DFT-r2SCAN run on Cr₃NiN (space group P2₁/m) finished: cell volume per atom = 11.2 Å³ per atom